* (11-20) ordered Sn0.5Si0.5C surface (P6_3mc, no. 186), slab thickness = 6.7 Å: PBE0@PBE calculated direct gap Eg,dir 2.081 eV
* TiSiC2 (R3m, no. 160), neutral Ti self-interstitial, 28-atom host supercell, chemical potentials taken from the elemental phases: DFT (PBEsol) (remark: doubtful: it includes the strain energy of another functional's geometry) defect formation enthalpy ΔHf 1.0 eV
* (1 1 0) B2 TiRu surface, slab thickness = 10.8 Å: r²SCAN+rVV10 (remark: doubtful: it includes the strain energy of another functional's geometry) surface energy σ 3.1 J/m2
* Zn3SO2 (Cmc21), (110) surface, 5.2 Å film: PW91 calculated direct gap Eg,dir 2.000 eV
* Pb3Sn2GeP6 (P31m, no. 157): r2SCAN meta-GGA reciprocal of the direction-averaged inverse hole effective mass 0.436 m₀
* BiSbS3 (C2, no. 5), neutral Sb-on-Bi antisite, 30-atom host supercell, chemical potentials taken from the elemental phases: rSCAN (remark: doubtful: it includes the strain energy of another functional's geometry) defect formation enthalpy ΔHf 0.3 eV
* intermetallic AlCu, thin (100)-oriented layer, thickness ≈ 11 Å: DFT (PBEsol) (remark: doubtful) DOS within ~0.2 eV of EF 0.361 states/eV per atom
* HfO2 (P42/nmc), Ta substituting for Hf, 1 in 8: AM05 calculated maximum gap around the Fermi energy 3.869 eV, calculated energy separation between the highest filled and lowest empty states 0.000 eV [experimental value: undoped HfO2 (monoclinic, P21/c): band gap = 5.7 eV]
* (0 1 0) intermetallic CoFe surface (P2_1/m, no. 11), slab thickness = 12.0 Å: DFT (PBE) WF 4.8 eV
* BiSbSe2Te (R3m, no. 160), 2D slab, 2-layer stack: PBE+D3(BJ) E_vac − E_CBM 4.7 eV
* (11-20) ordered Sc0.5Ga0.5N surface (P3m1, no. 156), slab thickness = 8.4 Å: PET-OMAD-S (machine-learned potential) surface energy σ 1.4 J/m2
* (11-20) Cs6O2ICl surface (P-6m2, no. 187), slab thickness = 8.1 Å: DFT (PBE) surface energy σ 0.1 J/m2
* (1 0 0) GaAl2Sb2As surface (Imm2, no. 44), slab thickness = 6.4 Å: PBE+D3 E_vac − E_CBM 4.6 eV
* lanthanum nickel silicide La2NiSi3 (P-6m2, no. 187), (11-20) facet, slab thickness = 4.0 Å: DFT-LDA mean NN distance 2.454 angstrom, z_max − z_min of the slab's atomic positions 2.358 angstrom, separation of the closest pair of atoms 2.210 angstrom
* cubic perovskite ScRh3B, C replacing B, 25% C substitution: DFT (PBEsol) DOS within ~0.4 eV of EF 0.490 states/eV per atom
* Ta2Nb2AsP3 (Cm, no. 8), Mo replacing Ta (site 2 of 4), 25% Mo substitution: DFT (PBEsol) DOS within ~0.4 eV of EF 0.283 states/eV per atom